Calculated properties

According to hybrid DFT (HSE06), orthorhombic CuInSb₂Se₅ [Cmc2₁] has a computed band-gap energy of 1.00 eV.